Calculated properties

clean C54-TiSi₂(001), Cl atom (bonded to Ti of the surface; one of 3 alike) of reacted InCl3 (split into In (on Si) and 3 × Cl (on Ti)), adsorbed at an areal density of 0.64/nm² by r²SCAN ΔSCF on r²SCAN+rVV10 geometries (remark: its lab check passed, but had no case like this; the thin slab distorts; the surface is metastable, as it has a lower form; other products may be lower) → Cl 2p3/2 binding energy (referenced to the Fermi level, calibrated to one measured line) 198.33 eV